Fe$_{3}$Pd$_{4}$Ni$_{2}$ (#12) by r2SCAN => N(E) within ~0.4 eV of E$_{F}$ 0.700 states/eV per atom, near-E$_{F}$ spin polarization -66.08 %, maximum local spin moment 3.369 Bohr magnetons